First-principles data

## Ti5GaSb2 (I4/mcm), (101) surface, 11.5 Å film
HSE06 hybrid DFT results
remark: doubtful: it includes the strain energy of another functional's geometry
surface energy: 1.7 J m-2

## PtRu (R-3m, No. 166), (10-11) surface, thickness t = 4.7 Å
HSE12s results
remark: doubtful: it includes the strain energy of another functional's geometry
surface energy: 2.3 J m-2

## Ru3Ta (P6_3/mmc, No. 194), (0001) surface, thickness t = 8.7 Å
r2SCAN meta-GGA results
surface energy: 2.3 J m-2

## PdIr2Fe (R-3m, No. 166), (11-20) surface, thickness t = 8.1 Å
SevenNet-l3i5 (machine-learned potential) results
surface energy: 1.7 J m-2

## BaAuIn2Si (I4mm), (100) surface, 4.6 Å film
HSE06 hybrid DFT results
remark: doubtful: it includes the strain energy of another functional's geometry
surface energy: 0.7 J m-2

## Zr4CN (I4_1md, No. 109), (110) surface, thickness t = 5.4 Å
optB88-vdW results
remark: doubtful: it includes the strain energy of another functional's geometry
surface energy: 2.3 J m-2

## BiPdAs (P2_13, No. 198), (001) surface, thickness t = 9.5 Å
HSE06 hybrid DFT results
remark: doubtful: it includes the strain energy of another functional's geometry
surface energy: 0.5 J m-2

## BaPd2Al5 (Immm), (010) surface, 11.0 Å film
PET-MAD-S 1.6 (machine-learned potential) results
surface energy: 1.2 J m-2